formula  case  theory  remark  optical (vertical) transition level ε_opt(+1→0) above the valence band edge of Si [eV]  ionic relaxation energy in charge state 0 after a vertical transition from charge state +1 [eV]  configuration coordinate displacement ΔQ for the +1/0 transition [amu^½ Å]
O vacancy near the interface of HfO2/SiO2 on Si(001) (model 2)  1.6 Å into the amorphous SiO2 from interface 3, the second interface of SiO2 with HfO2, at a site bonded to 1 Hf + 2 Si  HSE06  one site in one model; one charge is only metastable; this method missed its lab check; includes rebonding  1.36  3.12  8.9